Compound; Space group; System; Method; Free-carrier plasma energy [eV]
cubic In₇Cu₃; Im-3m; -; r²SCAN, from the optical spectrum; 5.53
tetragonal Ti₁₀Co₂N₅TeI₂; P-4m2; wavelength: 555, thickness: 200; r²SCAN, from the optical spectrum; 2.61